Computed values

## InMgTh (space group P6̄2m)
r²SCAN results
volume: 27.1 Å³/atom

## Mn₂MgAs₂ (space group P3̄m1)
r²SCAN+rVV10 results
volume: 19.2 Å³/atom

## Be₇LiK₃F₁₈ (space group P1̄)
r²SCAN results
volume: 11.8 Å³/atom

## IrLaSiP (space group P4/nmm)
r²SCAN results
volume: 20.4 Å³/atom

## Rh3Sb4 (space group C2/m)
PBE results
volume: 21.0 Å³/atom

## RuHfTe (space group F4̄3m), spin-restricted
PBE results
volume: 20.8 Å³/atom

## KLiS2O7 (space group C2)
r²SCAN results
volume: 13.1 Å³/atom

## Be₂Pt₃La (space group P6/mmm)
PBE results
volume: 15.8 Å³/atom

## InHf2O5F (space group Imm2)
HSE06 results
volume: 11.2 Å³/atom

## Sn₃Rh₃Sc₂ (space group P6₃/mcm)
r²SCAN results
volume: 19.1 Å³/atom

## RbCsO (space group P2₁/m)
r²SCAN+rVV10 results
volume: 27.7 Å³/atom

## PrTlTe₂ (space group R3̄m)
r²SCAN+rVV10 results
volume: 36.4 Å³/atom